First-principles data

PBE+D3(BJ) predicts that CaTiO2Cl2 [Pmm2, No. 25] has a lowest zone-center optical phonon frequency (negative if imaginary) of -211.1 cm⁻¹. MACE-MPA-0 (machine-learned potential) predicts that Mg2GeSiO6 [R3, No. 146] (R3 configuration, 12% heteroatomic pairs) has an atomic volume of 9.8 Å^3/atom.